Simulation summary

| compound | case | theory | remark | result |
|---|---|---|---|---|
| reaction Al(CH3CH(CH2)CH3)3* → Al(CH3CH(CH2)CH3)2* + CH3CH(CH2)CH3* on Al-terminated θ-CuAl2(001) precovered with 1.6 acac per nm² | 1.83 nm² cell, acac: acetylacetonate | optB88-vdW//rev-vdW-DF2 | the same calculation in rev-vdW-DF2 missed its lab check on clean surfaces' barriers; any barrier to entering the layer is left out; only an estimate, as no saddle converged | energy of the transition state relative to the gas-phase reactant -0.86 eV |
| Mo((CH$_3$)$_3$CN)2Cl$_2$* -> Mo((CH$_3$)$_3$CN)Cl$_2$* + (CH$_3$)$_3$CN* on Mo(110) with 11.4×10¹⁴ O cm⁻² preadsorbed | 1.75 nm² cell | optB88-vdW//rev-vdW-DF2 | the same calculation in rev-vdW-DF2 missed its lab check on clean surfaces' barriers; the layer has a lower arrangement that the search missed; the layer rearranges into a higher form than its reference, and a lower one may exist | energy of the transition state relative to the gas-phase reactant -1.21 eV |
| reaction Rh(EtCp)(chd)* → Rh(EtCp)* + chd* on Rh(211) precovered with 7.9 O per nm² | 1.78 nm² cell, chd: 1,3-cyclohexadiene | r2SCAN+rVV10//rev-vdW-DF2 | the same calculation in rev-vdW-DF2 missed its lab check on clean surfaces' barriers; the layer rearranges into a higher form than its reference, and a lower one may exist; the slab's lower magnetic state isn't used | energy of the transition state relative to the gas-phase reactant -1.76 eV |
| the reaction Ir(EtCp)(chd)* → Ir(cyclo[C(CHCH3)CHCHCHCH])(chd)* + H* on Ir(111) precovered with 5.6 NH per nm² | 1.61 nm² cell, chd: 1,3-cyclohexadiene | rev-vdW-DF2 | this method missed its lab check on clean surfaces' barriers; the barrier may be too high, as the path starts above the reactants' lowest state; counts from the reactant's rearranged layer; the top may be too high, as its layer is in a higher form than the reactant's; the search may have missed a lower arrangement of the layer | energy of the transition state relative to the gas-phase reactant 0.60 eV |
| the reaction SiH3N(CH3)2* → SiH2N(CH3)2* + H* on Co/Si-terminated CoSi(100) precovered with 3.4 N(CH3)2 per nm² | 1.17 nm² cell | r2SCAN+rVV10//rev-vdW-DF2 | the same calculation in rev-vdW-DF2 missed its lab check on clean surfaces' barriers; the layer rearranges into a higher form than its reference, and a lower one may exist; the slab's lower magnetic state isn't used | energy of the transition state relative to the gas-phase reactant -1.43 eV; energy of the transition state less that on the clean surface, both relative to the gas 0.82 eV |
| elementary step HCOOH* → COOH* + H* on CH$_2$CHCHCH$_2$-covered Ru(0001) with 2.0 preadsorbed CH$_2$CHCHCH$_2$ per nm² | 1.02 nm² cell | rev-vdW-DF2 | this method missed its lab check on clean surfaces' barriers; any barrier to entering the layer is left out | energy of the transition state relative to the gas-phase reactant -0.57 eV |
| the reaction Ti(CH3)2Cp2* → Ti(CH2)(CH3)Cp2* + H* on Si-terminated C54-TiSi2(111) precovered with 3.9 N(CH3)2 per nm² | 1.82 nm² cell | RPBE//rev-vdW-DF2 | the barrier may be too high, as the path starts above the reactants' lowest state; the layer rearranges into a higher form than its reference, and a lower one may exist; the search may have missed a lower arrangement of the layer; only an estimate, as no saddle converged | energy of the transition state relative to the gas-phase reactant 4.32 eV; energy of the transition state less that on the clean surface, both relative to the gas 3.14 eV |
| reaction SiHCl$_3$* → SiCl$_3$* + H* on Si-terminated tetragonal MoSi$_2$(112) precovered with 8.1 CO per nm² | 1.24 nm² cell | rev-vdW-DF2 | this method missed its lab check on clean surfaces' barriers; the layer has a lower arrangement that the search missed; the surface itself rearranges; counts from the reactant's rearranged layer; the top may be too high, as its layer is in a higher form than the reactant's; may include a further rebuilding of the surface; any barrier to entering the layer is left out; only an estimate, as no saddle converged | energy of the transition state relative to the gas-phase reactant 0.25 eV |